First-principles data

Q: What does LAK on r²SCAN geometries give for an In atom (bonded to 6 O; 3.78 Å from the defect) at an O vacancy (charge 0; the missing O was bonded to 1 In, 1 Ga and 2 Zn; nearest metals Zn at 1.5 Å, Ga at 2.0 Å, Zn at 2.3 Å, In at 2.9 Å and Ga at 3.3 Å) in non-crystalline InGaZnO4 (remark: such values missed their lab check, which had only other elements; a learned potential made the glass)?
A: The ¹¹⁵In NMR quadrupolar coupling parameter C_Q is 152 MHz.

Task: estimate the transition-state theory on HSE06-D3(BJ)//r²SCAN+rVV10 result for the reaction O-[C3H9Si]* + CoCp2 → O-Co(C5H5)* + [C3H9Si]C5H5 (CoCp2 = bis(cyclopentadienyl)cobalt) at a full inhibitor layer of (dimethylamino)trimethylsilane (bound by SiMe3(NMe2) + H* → SiC3H9* + C2H7N; 2.8 per nm²), less one molecule per cell, on amorphous SiO2 with 4.1 OH per 100 Å² of surface (1.45 nm² supercell, gas pressure 10 Pa) (remark: not checked against measurements; a structure isn't fully relaxed; from a constrained structure, not a true saddle; one patch of a glass that a learned potential made; the final products' energy is unknown; the slab has a lower form; with estimated vibrations).
Answer: log10 of the site-normalized net reaction rate in s⁻¹ at 150 °C, with competing channels neglected -35.4, log10 of the site-normalized net reaction rate in s⁻¹ at 250 °C, with competing channels neglected -28.9 and log10 of the site-normalized net reaction rate in s⁻¹ at 350 °C, with competing channels neglected -24.5

Q: What does r²SCAN ΔSCF on r²SCAN+rVV10 geometries give for a C atom (bonded to 3 H and C) of intact adsorbed SiMe3(OEt) on surface-hydroxylated m-HfO2(-111) (2.3 OH_t and 2.3 OH_br per nm²) (adsorbed at an areal density of 0.76/nm²) (remark: its lab check passed, but had no case like this)?
A: The BE(C 1s) relative to E_vac of the surface prior to adsorption (single-line experimental calibration) is 290.28 eV.